Computed values

* a-InGaZnO (In:Ga:Zn = 5:1:6), O atom (bonded to 1 Ga and 2 Zn; 2.92 Å from the defect) at an O vacancy holding one H (charge +1; as H on metal; the missing O was bonded to 3 In and 1 Ga; nearest metals Ga at 1.7 Å, In at 2.4 Å, In at 2.4 Å, In at 2.8 Å and Zn at 3.5 Å): r2SCAN (remark: such values missed their lab check; a learned potential made the glass) ¹⁷O quadrupole coupling C_Q (eQV_zz/h) 5.29 MHz, quadrupolar asymmetry parameter η_Q 0.33
* gallium monoarsenide, nearest-neighbor O_As–V_Ga pair, net spin moment: 1 μB for charge -1, 0 μB for charge -2: r2SCAN (remark: such values missed their lab check) reorganization energy in charge state -1, from the optimized geometry of charge state -2 0.09 eV, Huang-Rhys parameter for charge state -1, from the relaxed geometry of charge state -2 6.8, effective phonon energy at charge -1, -1/-2 configuration coordinate 12 meV, reorganization energy in charge state -2, from the optimized geometry of charge state -1 0.12 eV, Huang-Rhys parameter for charge state -2, from the relaxed geometry of charge state -1 8.5, effective phonon energy at charge -2, -1/-2 configuration coordinate 13 meV
* reaction AlH3(N(CH3)3)* → AlH2(N(CH3)3)* + H* on Al/Rh-terminated RhAl(110) precovered with 15.8 Rh per nm², cell cross-section 1.01 nm^2: optB88-vdW//rev-vdW-DF2 (remark: the same calculation in rev-vdW-DF2 missed its lab check on clean surfaces' barriers; an adsorbed state may be short-lived; it may split as it lands) forward barrier E_a,fwd, referenced to the adsorbed reactant 0.05 eV
* initially bare α-Al2O3(0001), after replacing 2.9 O per nm² by 2 Cl each, 1.37 nm² cell: r2SCAN+rVV10 (remark: a rebuilt layer, which a real surface needn't reach) initial mean Bader charge on lifted surface Al with 2 bonds to added Cl 2.60 e, mean net Bader charge after modification, lifted surface Al atoms bonded to 2 added Cl atoms 2.53 e
* CH₃CH(CH₃)OH* on Si/Ti-terminated Ti₅Si₃(0001): optB88-vdW//rev-vdW-DF2 (remark: the same calculation in rev-vdW-DF2 missed its lab check on binding energies; the program warned about an electronic state) adsorption free energy in the harmonic approximation at 200 °C and 10 Pa -0.02 eV, adsorption free energy in the harmonic approximation at 300 °C and 10 Pa 0.22 eV, adsorption free energy in the harmonic approximation at 400 °C and 10 Pa 0.46 eV
* WBr₅ + SiH₃N(CH₃)₂ → W(N(CH₃)₂)Br₄ + SiH₃Br (ligand exchange, gas phase): transition-state theory with Eckart tunneling on PW6B95-D3(BJ)//ωB97X-D3(BJ) (ωB97X-V for some structures) (remark: not checked against measurements; overstated, as the saddle lies below the reactants; strong spin-orbit coupling is left out) log₁₀ of the rate coefficient in cm³ molecule⁻¹ s⁻¹ at 100 °C in the high-pressure limit -17.4, log₁₀ of the rate coefficient in cm³ molecule⁻¹ s⁻¹ at 200 °C in the high-pressure limit -17.3, log₁₀ of the rate coefficient in cm³ molecule⁻¹ s⁻¹ at 300 °C in the high-pressure limit -17.2, log₁₀ of the rate coefficient in cm³ molecule⁻¹ s⁻¹ at 400 °C in the high-pressure limit -17.1
* monoclinic hafnium(IV) oxide, nearest-neighbor W_Hf–Zr_Hf pair, charge 0, spin 1, about C1 symmetry, nucleus: O with 1 Zr at 2.04 Å, 1 W at 2.05 Å and 1 Hf at 2.11 Å, 2.05 Å from the atom with the most spin: r2SCAN on HSE06 geometries (remark: in a test radical the isotropic part was over 25% off the all-electron value) ¹⁷O A_iso -2.15 MHz, ¹⁷O dipolar hyperfine coupling T (A∥ = a_iso + 2T) -2.67 MHz
* reaction of Al(CH₃)₃ with Si₂Cl₆ to form Al(SiCl₃)(CH₃)₂ and SiCl₃CH₃ in the gas phase: r2SCAN-D4//ωB97X-D3(BJ) (remark: not checked against measurements) 298 K reaction enthalpy -34.6 kJ mol⁻¹
* gaseous La(OH)(OEt), name: ethoxo(hydroxo)lanthanum: ωB97M-V//ωB97X-D3(BJ) (remark: not checked against measurements) electron affinity E(optimized neutral) − E(optimized anion) 0.59 eV
* amorphous HfO2 on amorphous Al2O3, Hf atom (bonded to 6 O at 1.99 to 2.22 Å; 2.4 Å from the defect's centre; 1.7 Å into the amorphous HfO2 from the interface) at an O vacancy (charge +2; 0.1 Å into the amorphous Al2O3 from the interface) in a stack: PBEsol ΔSCF on HSE06 geometries (remark: atoms' shifts narrowly missed their lab check; one small model of the interface; includes a wider rearrangement of the stack; atoms move off their sites; a lower structure may be missing; the frozen core made Hf's shifts 21% too large in test molecules) XPS binding-energy shift of Hf 4f from the same atom's defect-free value 0.32 eV, initial-state Hf 4f binding energy shift relative to the same atom in the defect-free structure 0.32 eV, final-state contribution to the Hf 4f core-level shift relative to the same atom without the defect 0.00 eV
* a-Ta₂O₅ (4.7 OH/nm²), C atom (in C9H21O3Ti; bonded to H, O and 2 C; one of 3 alike) of the adsorbed product of the step O-H* + Ti(OiPr)4 → O-Ti(OiPr)3* + iPrOH, areal coverage of 0.79 per square nanometer: r2SCAN+rVV10 (remark: one small patch, and a learned potential made the glass; the surface is metastable, as it has a lower form; the product may have lower forms) carbon–hydrogen bond length 1.10 Å, carbon–oxygen bond length 1.43 Å, C–C bond length 1.52 Å, vertical offset Δz from the highest non-H atom of the pre-adsorption surface 1.6 Å
* InN (0001̄) face covered with adsorbed hydrogen, reaction InCH3(g) + H* → InH(CH3)* (insertion in a surface bond) at a surface N atom, θ_H = 0.75 ML, cell area 1.30 nm²: RPBE//r2SCAN+rVV10 (remark: not checked against measurements) energy of adsorption before reaction, with negative values for bound states -0.56 eV, reaction energy with the separated reactants as the zero of energy, to the product 0.12 eV
* amorphous gallium zinc oxide with an atomic Ga:Zn ratio of 1:2, O atom (bonded to 1 Ga and 3 Zn; 3.58 Å from the defect) at an O vacancy holding one H (charge -1; as H on metal; the missing O was bonded to 4 Zn; nearest metals Zn at 1.7 Å, Zn at 2.0 Å, Zn at 2.3 Å, Zn at 2.7 Å and Zn at 3.3 Å): r2SCAN (remark: not checked against measurements; a learned potential made the glass; it may ionize in a larger cell; metals trap two of the electrons, and in HSE06 such forms are almost never as stable as charge +1; includes a lasting rearrangement of the glass; without the cell's charged background, about 0.2 eV higher per unit of positive charge; with the core hole its sign may differ) O 1s XPS binding energy shift (initial-state approximation) referenced to the mean of all O sites in the defect-free film -0.28 eV, O 1s binding energy shift in the initial-state approximation, relative to the same atom without the defect -0.59 eV
* reaction Mo((CH3)3CN)2(NH)* → Mo((CH3)3CNH)((CH3)3CN)N* on Mo/N-terminated β-Mo2N(001): optB88-vdW//rev-vdW-DF2 (remark: the same calculation in rev-vdW-DF2 missed its lab check) forward barrier E_a,fwd, referenced to the adsorbed reactant 1.67 eV
* a-InGaZnO (In:Ga:Zn = 2:1:3), metal with a share of the trapped electrons at an O vacancy (charge 0): HSE06 on r2SCAN geometries (remark: such values missed their lab check; a learned potential made the glass; some sites may ionize in a larger cell; some sites include a lasting rearrangement of the glass) mean abs(C_Q) of ⁶⁷Zn for 7 sites with Zn as that atom 24.6 MHz, ⁶⁷Zn C_Q magnitude (min of 7 Zn sites) 9.5 MHz, max abs(C_Q) of ⁶⁷Zn over 7 sites where the atom is Zn 45.6 MHz, 1σ dispersion in the magnitude of C_Q (e²qQ/h) for ⁶⁷Zn over 7 zinc sites 12.7 MHz
* gas-phase reaction W(NH₂)₂Cl₄ + NH₃ → W(NH₂)₃Cl₃ + HCl: ωB97M-V//ωB97X-D3(BJ) (remark: this method missed its lab check on activation energies) ΔH_TS (298 K, singlet, step 2 of 2, vs. separated reactants) 8.1 kJ mol⁻¹
* amorphous indium gallium oxide with an atomic In:Ga ratio of 1:5, O atom (bonded to 1 In and 2 Ga; to 2 In and 1 Ga without the defect; 2.33 Å from the defect) at interstitial H (charge -1; as a hydroxyl; nearest metals Ga at 2.2 Å, In at 2.6 Å, Ga at 2.8 Å, Ga at 2.8 Å and Ga at 3.1 Å): LAK on r2SCAN geometries (remark: such values missed their lab check; a learned potential made the glass; metals trap two of the electrons, and in HSE06 such forms are almost never as stable as charge +1; includes a lasting rearrangement of the glass) ¹⁷O quadrupole coupling C_Q (eQV_zz/h) 3.72 MHz
* diffusion of subsurface H toward the Si/Ti-terminated TiSi(210) surface, axes b < c < a, the most weakly bound atom of an adsorbed layer of 10.3 H atoms/nm² (10 per cell), with the others left on the surface, from its most stable site 2.15 to 4.3 Å deep to that up to 2.15 Å deep: RPBE on rescaled rev-vdW-DF2 geometries (remark: not checked against measurements; the saddle leads to a state with another adatom moved) overall activation barrier E_a (not ZPE-corrected) 0.69 eV
* amorphous indium gallium oxide with an atomic In:Ga ratio of 1:2, O atom (bonded to 1 In and 3 Ga at 1.90 to 2.15 Å), defect-free, melt-quenched sample 7: HSE06 on r2SCAN geometries (remark: such values missed their lab check; a learned potential made the glass; the sign means little, as η is near 1) ¹⁷O quadrupole coupling C_Q (eQV_zz/h) -3.57 MHz
* gaseous SF3, name: sulfur trifluoride: binary-encounter-Bethe (BEB) theory on G0W0 levels//ωB97X-D3(BJ) (remark: not checked against measurements) energy of the electron-impact ionisation cross-section maximum 108 eV
* diffusion of subsurface F toward the stepped Ir(211) surface, F overlayer of areal density 9.6 nm⁻² (7 atoms per cell), most weakly held atom rising from its optimal site 2.15 to 4.3 Å beneath the surface to its optimal site no more than 2.15 Å beneath it, remainder left adsorbed: BEEF-vdW on rescaled rev-vdW-DF2 geometries (remark: not checked against measurements; the saddle leads to a state with a displaced host atom) overall activation barrier E_a (not ZPE-corrected) 0.05 eV
* gas-phase protolysis Rh(EtCp)(chd) + HCOOH → Rh(HCOO)(chd) + EtCpH, EtCpH: 1-ethylcyclopentadiene, chd: 1,3-cyclohexadiene: transition-state theory with Eckart tunneling on ωB97M-V//ωB97X-D3(BJ) (remark: this method missed its lab check on rates) common logarithm of the limiting high-pressure reaction probability per collision at 100 °C -21.7, common logarithm of the limiting high-pressure reaction probability per collision at 200 °C -18.4, common logarithm of the limiting high-pressure reaction probability per collision at 300 °C -16.2, common logarithm of the limiting high-pressure reaction probability per collision at 400 °C -14.6
* gaseous SiFClBrI, name: bromochlorofluoroiodosilane: binary-encounter-Bethe (BEB) theory on Hartree-Fock orbitals with an ωB97M-V threshold (remark: this method missed its lab check) peak electron-impact total ionization cross section (TICS) 14.4 Å²
* gallium(III) antimonide, V_Sb center, lowest formation energy configuration for each q: r2SCAN (remark: not checked against measurements) charge-state +1 relaxation volume, Fermi level pinned to the valence band edge -11.7 Å³, relaxation volume of the defect with charge +1, electron chemical potential at the CBM 10.9 Å³, lowest (most negative or least positive) strain derivative of the formation energy among defect orientations, (001) biaxial tension, charge state +1, Fermi level at the valence band maximum 19 meV/%, max. slope of formation energy vs. (001) biaxial tensile strain across orientational variants of the defect, q = +1, E_F = VBM 98 meV/%, minimum ∂E_form/∂ε over orientations, uniaxial tension along [110] with lateral relaxation, charge state +1, Fermi level at E_v -9 meV/%, formation energy change per unit tensile strain under [110] uniaxial stress, highest value over orientations, q = +1, E_F at the valence band maximum 104 meV/%
* 4H-SiC(0001̄) with bilayer-height steps and H termination away from the reaction site, reaction SiF4(g) → SiF3* + F* (dissociative adsorption; SiF3 goes to the Si atom and F to the C atom) at an atom of a step's edge and the lower terrace's nearest (bare Si and bare C), periodic surface cell, 2.62 nm²: transition-state theory on RPBE//r2SCAN+rVV10 (remark: r2SCAN+rVV10 missed its lab check on barriers; a barrierless path may exist; a lower path may exist) log10 of the rate in s⁻¹ per unoccupied site for gas-phase reactant at 1 Torr crossing the barrier at 1100 °C -2.0, log10 of the rate in s⁻¹ per unoccupied site for gas-phase reactant at 1 Torr crossing the barrier at 1350 °C -1.1, log10 of the rate in s⁻¹ per unoccupied site for gas-phase reactant at 1 Torr crossing the barrier at 1600 °C -0.5
* a-InGaZnO (In:Ga:Zn = 1:2:1), O atom (bonded to 2 Ga and 2 Zn; 3.10 Å from the defect) at an O vacancy (charge 0; the missing O was bonded to 1 In and 2 Ga; nearest metals Ga at 1.6 Å, In at 1.9 Å, Ga at 2.4 Å, Zn at 2.8 Å and In at 3.6 Å): r2SCAN (remark: such values missed their lab check; a learned potential made the glass) ¹⁷O quadrupole coupling C_Q (eQV_zz/h) -1.52 MHz, quadrupolar asymmetry parameter η_Q 0.45
* reaction Ni(PF₃)₄* → Ni(PF₃)₃* + PF₃* on Ni-terminated δ-Ni₂Si(100) (axes b < a < c): harmonic transition-state theory on RPBE//rev-vdW-DF2 (remark: the barrier may be too low, as DFT didn't follow the whole path; no saddle, as the path falls straight to the products; a reactant or product has no intact minimum) log₁₀ of the surface reaction probability per collision from the gas phase at 300 °C -16.0
* bare monoclinic ZrO2(001), ordered monolayer of the thiol C18H38S (R-SH → RS* + H*, R = octadecyl, H* on a surface anion), 3.73 molecules per nm², 1 per cell: r2SCAN+rVV10 on rev-vdW-DF2 geometries (remark: not checked against measurements; the surface may rebuild to a lower form) SAM formation energy per molecule vs the unfunctionalized surface and gas-phase precursor (negative if exothermic) -3.18 eV
* an O vacancy with added H and OH near the interface of SiO2 on Si(001) (model 2), 0.8 Å into the Si from interface 1: HSE06 (remark: one site in one model; a metastable level; a lower structure may be missing; this method missed its lab check) ε(+2/+1) − E_VBM, Si 0.30 eV
* one Zr adatom at the triangular-microfaceted B step of the Al(111) surface: r2SCAN+rVV10 (remark: the adatom is metastable, as it's lower once it enters or rearranges the surface) step attachment energy at the ascending step edge, relative to the terrace (negative if bound to the step) -1.169 eV
* additional F atom in a-Ru₈₀P₂₀, averaged over supercells, most stable site in each: r2SCAN (remark: a most stable site has a host atom moved to another place, and a lower one may have been missed; a learned potential made the glass) shortest F–host distance 2.12 Å, F coordination number 4.3
* rocksalt lead monoselenide, Ir_Pb center: r2SCAN+rVV10 Bader charge of the Ir atom in charge state +1 0.36 e